DFT (PBEsol) predicts that Ta substituting for Sc in Sc2C in P-3m1 (1 in 18) has a substitutional energy of 0.07 eV.
MACE-MPA-0 (machine-learned potential) predicts that neutral B at an interstitial site in AuMn3N in #221 (35 atoms per supercell, pure elements as reference) (remark: not the ground state) has an E_form of 1.07 eV.
HSE06 hybrid DFT predicts that ScHfN2 in R-3m has an average DOS within approximately ±0.2 eV of the Fermi level of 0.191 states/eV per atom and a ⟨vF⟩ of 10.03 10⁵ m/s.
MVS predicts that a sheet of Nb2CSSe (remark: doubtful) has a work function of 5.40 eV.
r2SCAN meta-GGA predicts that a neutral Zn vacancy in CsSb2TlZn2 in #164 (24-atom simulation cell) (remark: doubtful: the moment doesn't fit the electron count, so bands are partly filled on this k-mesh) has a net μ_spin per cell of 1.303 Bohr magnetons and a largest atomic spin magnetic moment of 0.145 Bohr magnetons.
LC-ωPBE gives a substitutional Cd impurity at the Si site in MgO3Si ilmenite (1 out of 8) (remark: doubtful) a theoretical largest gap near EF of 6.488 eV. Experiment gives undoped MgO3Si (enstatite, Pbca) a band gap of 8.8 eV (300 K, normal-incidence specular reflectance).
BEEF-vdW predicts that a substitutional Sr impurity at the Ba site in BaCu in #166 (1 out of 14) has an average DOS within approximately ±0.4 eV of the Fermi level of 0.780 states/eV per atom.
HSE06 hybrid DFT gives the (100) surface of CaMgP in I4/mmm (10.2 Å film) (remark: doubtful: it includes the strain energy of another functional's geometry) a specific surface energy of 1.03 J/m2.
HSE06 hybrid DFT predicts that Ba5GaMg4 in #123 has a theoretical band gap of 0.00 eV.
vdW-DF2 predicts that a (110) film of LiCaCoH6 (about 9 Å thick, with F for the outermost H) has a conduction band minimum below the vacuum level of 3.67 eV.
r2SCAN meta-GGA predicts that the (110) surface of BaCaZn in P4/mmm (5.5 Å film) has a work function of 2.56 eV.
HSEsol gives the (100) face of N3Zr4 in #139 (film 4.5 angstroms in thickness) (remark: doubtful) a work function of 2.50 eV.